First-principles data

Calculations on Hg0.5Cd0.5S/Cd0.5Mg0.5S on Zn0.375Mg0.625Se(001) with HSE06 + SOC yield a conduction band offset of Cd$_{0.5}$Mg$_{0.5}$S with respect to Hg$_{0.5}$Cd$_{0.5}$S of 1.206 eV, a valence band offset of Hg$_{0.5}$Cd$_{0.5}$S with respect to Cd$_{0.5}$Mg$_{0.5}$S of 0.736 eV, a theoretical band gap of Hg$_{0.5}$Cd$_{0.5}$S of 1.141 eV and a theoretical band gap of Cd$_{0.5}$Mg$_{0.5}$S of 3.083 eV.

Calculations on BPO$_{4}$(100) (I-4)/InSb(100) (F-43m) with r2SCAN+rVV10 with HSE06 band edges yield a valence band offset of BPO$_{4}$ with respect to InSb of -7.84 eV and a conduction band offset of BPO$_{4}$ with respect to InSb of 1.71 eV.

With r2SCAN+rVV10, we obtain for P6/mmm CoSn(0001) on P63/mmc BN(0001) a minimum interfacial distance of 3.20 angstrom and an interface dipole Δ of 0.78 eV.

With r2SCAN+rVV10, we obtain for a film of Sc$_{5}$Si$_{3}$(0001) (P6$_{3}$/mcm) on C(111) (Fd-3m) a minimum interfacial distance of 2.10 angstrom.

With r2SCAN+rVV10, we obtain for the Cu$_{3}$Au(111)/Ca-terminated CaZrO$_{3}$(010) (orthorhombic perovskite structure) interface (remark: this method failed a lab check: a work of adhesion's change between two substrates) a work of interfacial separation per unit area of 1.00 J/m2, an adhesion work (no more than twice the surface energy of the metal) of 1.00 J/m2 and an equilibrium contact angle of 113 degrees.

Calculations on the Pb(001)/B-terminated HfB$_{2}$(0001) (aluminium diboride structure) interface with r2SCAN+rVV10 yield a work of interfacial separation per unit area of 2.05 J/m2, an adhesion work (no more than twice the surface energy of the metal) of 0.93 J/m2, an equilibrium contact angle of 0 degrees and an interface spacing of 2.32 angstrom.

Calculations on the Zn$_{0.875}$Mg$_{0.125}$S$_{0.375}$Se$_{0.625}$/Ge interface, pseudomorphic on MgS$_{0.8125}$Se$_{0.1875}$(110) with HSE06 + SOC yield a valence band offset of Zn$_{0.875}$Mg$_{0.125}$S$_{0.375}$Se$_{0.625}$ with respect to Ge of -1.770 eV, a theoretical band gap of Zn$_{0.875}$Mg$_{0.125}$S$_{0.375}$Se$_{0.625}$ of 2.446 eV and a theoretical band gap of Ge of 0.561 eV.

With r2SCAN meta-GGA, we obtain for Sn in place of Si at the interface of MoSi2(110) on Si(111) (1.95×10¹⁴ per cm²) (remark: a nearly equal site gives another shift; the contact is strongly strained; an idealized interface; this method failed its lab check) an interface segregation energy E$_{seg}$ with respect to bulk Si of -0.49 eV, an E(solute at interface) − E(solute in bulk MoSi$_{2}$) of -2.28 eV and a transfer energy from bulk Si to bulk MoSi$_{2}$ of 1.79 eV.

Calculations on the CdTe(001)/NiSi interface with r2SCAN meta-GGA yield an energy per unit interface area of 1.38 J/m2.

Calculations on a film of C(100) (Fd-3m) on ZrOS(100) (P2$_{1}$3) with r2SCAN+rVV10 yield a minimum interfacial distance of 1.41 angstrom.

Calculations on crystalline WN on amorphous HfSiO4 with 7 O/nm² between them with r2SCAN meta-GGA (remark: a learned potential made the glass) yield a vacuum work function of the separated metal slab of 6.120 eV.

With r2SCAN+rVV10, we obtain for a film of ScSb(100) (Fm-3m) on Co$_{2}$Si(001) (Pnma) an interface separation energy of 2.15 J/m2, a minimum interfacial distance of 2.46 angstrom and a Φ(ScSb) − Φ(Co$_{2}$Si) of -0.51 eV.

Calculations on the Ge(001)/YGa interface with r2SCAN with HSE06 band edges (remark: this method failed its lab check) yield an n-type SBH of 0.41 eV and a p-type SBH of 0.25 eV.

Calculations on the Si(111)/Cu$_{2}$As interface with r2SCAN with HSE06 band edges (remark: this method failed its lab check) yield an n-type SBH of 0.32 eV and a p-type SBH of 0.80 eV.

With r2SCAN+rVV10, we obtain for NiAl(110) on B-ended TiB2(0001) (aluminium diboride structure) a work of interfacial separation per unit area of 3.91 J/m2, an adhesion work (no more than twice the surface energy of the metal) of 3.91 J/m2, an equilibrium contact angle of 17 degrees and an interface spacing of 1.83 angstrom.

With r2SCAN+rVV10, we obtain for a film of GaN(11-20) (P6$_{3}$mc) on TiP$_{2}$S$_{6}$(100) (Fdd2) an interface separation energy of 0.48 J/m2, a minimum interfacial distance of 1.67 angstrom and an interface dipole Δ of -0.17 eV.